Simulation summary

r2SCAN gives MnFe3Al2 (space group Cmmm) a manganese electric field gradient (Vzz) of -4.13 ×10²¹ V/m², an EFG asymmetry parameter η at the Mn site of 0.63, a magnitude of CQ(Mn) of 33.0 MHz, a Mn NQR frequency ν_NQR (highest line) of 9.28 MHz, an aluminum electric field gradient (Vzz) of -0.94 ×10²¹ V/m² and an EFG asymmetry parameter η at the Al site of 0.06.
r2SCAN predicts that YRhIrGe2 (space group I-4m2) has an yttrium electric field gradient (Vzz) of -3.73 ×10²¹ V/m², an EFG asymmetry parameter η at the Y site of 0.00, a rhodium electric field gradient (Vzz) of -2.32 ×10²¹ V/m², an EFG asymmetry parameter η at the Rh site of 0.00, a germanium electric field gradient (Vzz) of 3.40 ×10²¹ V/m² and an EFG asymmetry parameter η at the Ge site of 0.41.
r²SCAN+rVV10 gives Cs2MgU2Te6 (space group C2/m) a cesium electric field gradient (Vzz) of -9.10 ×10²¹ V/m², an EFG asymmetry parameter η at the Cs site of 0.02, a magnitude of CQ(Cs) of 0.755 MHz, a Cs NQR frequency ν_NQR (highest line) of 0.162 MHz, a magnesium electric field gradient (Vzz) of 0.22 ×10²¹ V/m² and an EFG asymmetry parameter η at the Mg site of 0.70.
r2SCAN gives Sr5LaIn6 (space group Cmmm) a lanthanum electric field gradient (Vzz) of -1.62 ×10²¹ V/m², an EFG asymmetry parameter η at the La site of 0.69, a magnitude of CQ(La) of 8.06 MHz and a La NQR frequency ν_NQR (highest line) of 1.64 MHz.
r2SCAN gives Ti2RuPd (space group P4/mmm) a titanium electric field gradient (Vzz) of 0.42 ×10²¹ V/m², an EFG asymmetry parameter η at the Ti site of 0.00, a magnitude of CQ(Ti) of 2.52 MHz, a Ti NQR frequency ν_NQR (highest line) of 0.540 MHz, a ruthenium electric field gradient (Vzz) of 3.30 ×10²¹ V/m² and an EFG asymmetry parameter η at the Ru site of 0.00.
r2SCAN predicts that KNaMg2Si4O10F2 (space group C2/m) has a silicon electric field gradient (Vzz) of -2.52 ×10²¹ V/m², an EFG asymmetry parameter η at the Si site of 0.11, a fluorine electric field gradient (Vzz) of -1.95 ×10²¹ V/m² and an EFG asymmetry parameter η at the F site of 0.41.
r2SCAN predicts that LuPt2Si2 (space group P4/nmm) has a lutetium electric field gradient (Vzz) of 8.03 ×10²¹ V/m², an EFG asymmetry parameter η at the Lu site of 0.00, a magnitude of CQ(Lu) of 678 MHz and a Lu NQR frequency ν_NQR (highest line) of 145 MHz.
r2SCAN gives TaCo2B2 (space group P21/m) a tantalum electric field gradient (Vzz) of 9.72 ×10²¹ V/m², an EFG asymmetry parameter η at the Ta site of 0.26, a magnitude of CQ(Ta) of 745 MHz and a Ta NQR frequency ν_NQR (highest line) of 159 MHz.
r2SCAN gives AmZnPO (space group R-3m) a zinc electric field gradient (Vzz) of 3.41 ×10²¹ V/m², an EFG asymmetry parameter η at the Zn site of 0.00, a magnitude of CQ(Zn) of 10.0 MHz, a Zn NQR frequency ν_NQR (highest line) of 3.01 MHz, a phosphorus electric field gradient (Vzz) of 0.98 ×10²¹ V/m² and an EFG asymmetry parameter η at the P site of 0.00.
r2SCAN gives Pd12Cu6Se (space group R-3) a copper electric field gradient (Vzz) of 0.53 ×10²¹ V/m², an EFG asymmetry parameter η at the Cu site of 0.82, a magnitude of CQ(Cu) of 2.79 MHz, a Cu NQR frequency ν_NQR (highest line) of 1.55 MHz, a selenium electric field gradient (Vzz) of 4.20 ×10²¹ V/m² and an EFG asymmetry parameter η at the Se site of 0.00.
r2SCAN gives Sc5Bi2Sb2 (space group Cmce) a bismuth electric field gradient (Vzz) of -15.8 ×10²¹ V/m², an EFG asymmetry parameter η at the Bi site of 0.88, a magnitude of CQ(Bi) of 161 MHz, a Bi NQR frequency ν_NQR (highest line) of 25.1 MHz, an antimony electric field gradient (Vzz) of 4.73 ×10²¹ V/m² and an EFG asymmetry parameter η at the Sb site of 0.15.
r2SCAN gives ScNi5As (space group P4/mmm) a scandium electric field gradient (Vzz) of 0.24 ×10²¹ V/m², an EFG asymmetry parameter η at the Sc site of 0.00, a magnitude of CQ(Sc) of 1.27 MHz, a Sc NQR frequency ν_NQR (highest line) of 0.273 MHz, an arsenic electric field gradient (Vzz) of 5.69 ×10²¹ V/m² and an EFG asymmetry parameter η at the As site of 0.00.
r²SCAN+rVV10 gives K3Li3As2 (space group R-3m) a lithium electric field gradient (Vzz) of -0.44 ×10²¹ V/m², an EFG asymmetry parameter η at the Li site of 0.04, a magnitude of CQ(Li) of 0.429 MHz, a Li NQR frequency ν_NQR (highest line) of 0.215 MHz, an arsenic electric field gradient (Vzz) of -2.40 ×10²¹ V/m² and an EFG asymmetry parameter η at the As site of 0.00.
r2SCAN gives EuPdPb2 (space group Cmcm) a europium electric field gradient (Vzz) of -6.43 ×10²¹ V/m², an EFG asymmetry parameter η at the Eu site of 0.48, a magnitude of CQ(Eu) of 140 MHz, a Eu NQR frequency ν_NQR (highest line) of 40.5 MHz, a palladium electric field gradient (Vzz) of -3.17 ×10²¹ V/m² and an EFG asymmetry parameter η at the Pd site of 0.67.
r2SCAN gives LaAu2GaAl (space group I-4m2) a lanthanum electric field gradient (Vzz) of 10.0 ×10²¹ V/m², an EFG asymmetry parameter η at the La site of 0.00, a magnitude of CQ(La) of 49.8 MHz, a La NQR frequency ν_NQR (highest line) of 10.7 MHz, a gallium electric field gradient (Vzz) of -2.87 ×10²¹ V/m² and an EFG asymmetry parameter η at the Ga site of 0.00.
r²SCAN+rVV10 predicts that KGdBeSe3 (space group Cmcm) has a potassium electric field gradient (Vzz) of 0.45 ×10²¹ V/m², an EFG asymmetry parameter η at the K site of 0.54, a magnitude of CQ(K) of 0.661 MHz, a K NQR frequency ν_NQR (highest line) of 0.346 MHz, a gadolinium electric field gradient (Vzz) of 8.39 ×10²¹ V/m² and an EFG asymmetry parameter η at the Gd site of 0.27.